Simulation summary

Task: estimate the strained cells' levels (r²SCAN, without spin-orbit coupling) result for Ag2GeSe2S (Cmc21).
Answer: holes' deformation potential 3.1 eV